Computed values

According to HSE06, triclinic AsSe4Tl3Zn [P1] (biaxially strained by -1% in the (001) plane) has a theoretical E_g^dir of 0.742 eV, a strain energy E_s of 1.062 meV/atom and an average in-plane normal stress (+ tensile, − compressive) of -0.550 GPa.